Compound & Functional & Remark & Lowest hopping diffusion barrier [eV] \\
\hline
a single Ni adatom on Rh(111) under 3% of biaxial compression & DFT-PBEsol & not checked against measurements; functionals disagree on its spin & 0.152 \\